According to PBEsol, CaRh2P2 (#139) (constrained to the KRh2P2 lattice) has a calculated energy band gap of 0.0 eV.

Experiment gives unstrained MoVC (hexagonal) a band gap of 0 eV (a metal, no gap). According to LDA, MoVC (#156) (constrained to the TaVC lattice) has a calculated energy band gap of 0.0 eV.